Calculated properties

According to r²SCAN+rVV10, Zr₅Se₆Te₄ (P-3m1) has a formation energy per atom of -1.4 eV atom⁻¹. At the r²SCAN+rVV10 level, InNi₃Sc₄ (R-3m) shows a formation energy per atom of -0.5 eV atom⁻¹. At the r²SCAN+rVV10 level, PbO (P6₃mc) shows a formation energy per atom of -1.1 eV atom⁻¹. Measurements on PbO (phase not stated) find a formation enthalpy of -217.32 kJ/mol (298.15 K). At the r2SCAN level, PtNi₃Ta₈ (I4/m) shows a formation energy per atom of -0.3 eV atom⁻¹. At the LDA level, PdPt2SbTe (P21/m) (remark: doubtful: it includes the strain energy of another functional's geometry) shows a formation energy per atom of -0.2 eV atom⁻¹. According to PET-MAD-S 1.6 (machine-learned potential), MgAg₂SiS₂Se₂ (C2) has a formation energy per atom of -0.7 eV atom⁻¹. At the MACE-MPA-0 (machine-learned potential) level, Al₆Pb₄O₁₂Te (I-43m) shows a formation energy per atom of -2.4 eV atom⁻¹. At the r2SCAN level, BiScCd₂O₆ (R3) shows a formation energy per atom of -1.8 eV atom⁻¹. According to RPA@r²SCAN, Ru₂N (I4₁/amd) has a formation energy per atom of 0.5 eV atom⁻¹. According to rSCAN, ZrHfPb₂O₆ (P4/mmm) (remark: doubtful: it includes the strain energy of another functional's geometry) has a formation energy per atom of -2.8 eV atom⁻¹. According to WC, Rb4NaLiB2P4 (Cm) has a formation energy per atom of -0.4 eV atom⁻¹. According to LAK, PtNiCu3Al5 (Cm) (remark: doubtful: it includes the strain energy of another functional's geometry) has a formation energy per atom of -0.4 eV atom⁻¹. At the r²SCAN+rVV10 level, Si6H22N2O6P2 (P21/c) (remark: doubtful: it includes the strain energy of another functional's geometry) shows a formation energy per atom of -0.6 eV atom⁻¹. At the HSE06 level, Hg₄MgS₅ (P3m1) (P3m1 ordering, 20% unlike pairs) (remark: doubtful: two programs disagree under PBEsol) shows a formation energy per atom of -0.5 eV atom⁻¹. According to optB88-vdW, BaMgAu2Zn (C2) (remark: doubtful: it includes the strain energy of another functional's geometry) has a formation energy per atom of -0.6 eV atom⁻¹. According to PBEsol, CaSbO₃ (R-3) has a formation energy per atom of -2.1 eV atom⁻¹. According to vdW-DF2, Ge₃SnC₄ (Pm) (remark: doubtful: it includes the strain energy of another functional's geometry) has a formation energy per atom of 1.0 eV atom⁻¹. According to HSE06, MnFe2Co4Ni2 (P3m1) (remark: doubtful: it includes the strain energy of another functional's geometry) has a formation energy per atom of 0.1 eV atom⁻¹. According to PET-OMAD-S (machine-learned potential), Li₃Ba₂Se₂Te₂ (I4/mmm) has a formation energy per atom of -1.2 eV atom⁻¹. At the LDA level, SnSSe (Pm) (remark: doubtful: it includes the strain energy of another functional's geometry) shows a formation energy per atom of -0.4 eV atom⁻¹. At the PET-MAD-S 1.6 (machine-learned potential) level, Al₃Au₇ (C2/m) shows a formation energy per atom of -0.2 eV atom⁻¹. At the HSE06 level, Cu2CdGeTe4 (I-4) (remark: doubtful: it includes the strain energy of another functional's geometry) shows a formation energy per atom of -0.3 eV atom⁻¹. At the SevenNet-0 (machine-learned potential) level, Cd₄GeSTe₄ (I4mm) shows a formation energy per atom of -0.3 eV atom⁻¹. According to r2SCAN, Ba2SiTeSe3 (P21/m) has a formation energy per atom of -1.6 eV atom⁻¹.